DFT results

TASK on r²SCAN geometries run on Zn2SnO4 (P4122) with Ti on 3.12% of the Zn sites (7.7×10²⁰ cm⁻³), periodic array of neutral dopants, site beside 6 O, at the undoped r2SCAN lattice, no spin-orbit coupling (remark: not checked against measurements) finished: first moment of the lowest majority-spin Ti d conduction-band level above the VBM = 3.02 eV, lower edge of the lowest majority-spin Ti d band in the conduction band relative to the VBM = 3.01 eV, top of the lowest spin-majority Ti d-derived band in the CB, measured from the VBM = 3.03 eV, occupied fraction of the lowest Ti d-derived majority-spin level inside the conduction band = 100 %, percentage of the lowest majority-spin Ti d level in the conduction band residing on Ti = 87 %
TASK on r²SCAN geometries run on Zn2SnO4 (P4122) with Ti on 6.25% of the Zn sites (1.5×10²¹ cm⁻³), periodic array of neutral dopants, site beside 6 O, at the undoped r2SCAN lattice, site symmetry 2, no spin-orbit coupling (remark: not checked against measurements) finished: first moment of the lowest majority-spin Ti d conduction-band level above the VBM = 3.37 eV, lower edge of the lowest majority-spin Ti d band in the conduction band relative to the VBM = 3.28 eV, top of the lowest spin-majority Ti d-derived band in the CB, measured from the VBM = 3.45 eV, occupied fraction of the lowest Ti d-derived majority-spin level inside the conduction band = 100 %, percentage of the lowest majority-spin Ti d level in the conduction band residing on Ti = 84 %